| Compound | Symmetry | Case | Method | Result |
|---|---|---|---|---|
| SrSnGeO₅ | No. 15 | (110)-oriented surface, top layer O, then Sr | r²SCAN | change in distance of the outermost O atoms from the slab midplane on relaxation -0.46 Å |
| Ag2MgSiS4 | I-4 | (110) surface, ending in half a plane of AgMg over S | r²SCAN | change in distance of the outermost Mg atoms from the slab midplane on relaxation -1.39 Å; change in distance of the outermost Ag atoms from the slab midplane on relaxation -0.85 Å |
| Y₂RhSi₂ | No. 12 | (201̄)-oriented surface, top layer Y, then YSi | r²SCAN | change in distance of the outermost Y atoms from the slab midplane on relaxation -0.05 Å |
| Gd₅Au₂Sb | No. 140 | (001)-oriented surface, top layer half a plane of Sb, then 2 Gd | r²SCAN | change in distance of the outermost Sb atoms from the slab midplane on relaxation -0.28 Å |
| CaMnSn | No. 129 | (100)-oriented surface, top layer CaMnSn, then CaMnSn | r²SCAN | change in distance of the outermost Ca atoms from the slab midplane on relaxation -0.07 Å; change in distance of the outermost Mn atoms from the slab midplane on relaxation -0.23 Å; change in distance of the outermost Sn atoms from the slab midplane on relaxation 0.03 Å |
| Ni(BF₄)F | No. 15 | (010)-oriented surface, top layer 2 F, then B | r2SCAN+U | change in distance of the outermost F atoms from the slab midplane on relaxation -0.08 Å |
| rocksalt yttrium monotelluride | No. 225 | (111)-oriented surface, top layer half a plane of Te, then Y | r2SCAN+rVV10 | change in distance of the outermost Te atoms from the slab midplane on relaxation -0.01 Å |
| YAlGeO5 | Pbam | (201) surface, ending in O over O | r²SCAN | change in distance of the outermost O atoms from the slab midplane on relaxation 0.11 Å |